Simulation summary

HISS gives interstitial Na near the interface of amorphous HfO2 on amorphous In3GaZn2O8 (0.5 Å into the amorphous In3GaZn2O8 from interface 2, bonded to 5 O + 1 Zn at charge +1) (remark: one site in one model; shallow levels aren't counted; includes a wider rearrangement of the stack) a stable charge q between the valence and conduction band edges of a-In3GaZn2O8 of 1 e.